Simulation summary

Task: estimate the DFT (PBEsol) result for cubic Hf<sub>3</sub>ZrO (Pm-3m, #221).
Answer: E<sub>f</sub> -1.1 eV atom⁻¹

Task: estimate the r2SCAN+SOC result for orthorhombic SrMg<sub>2</sub>Au (Cmcm, #63).
Answer: D(E) averaged from about 0.2 eV below to about 0.2 eV above E<sub>F</sub> 0.514 states/eV per atom

Task: estimate the DFT (r2SCAN) result for tetragonal Sc<sub>4</sub>HfTiIn<sub>6</sub> (I4/mmm, #139) (biaxially strained by +2.25% in the (001) plane).
Answer: electron spin polarization in an energy window around E<sub>F</sub> 20.95 % and maximum atom-resolved spin moment 0.939 μB

Q: What does DFT (r2SCAN) give for orthorhombic Hg<sub>2</sub>SSe (Pmn2<sub>1</sub>, #31)?
A: The E<sub>f</sub> is -0.2 eV atom⁻¹.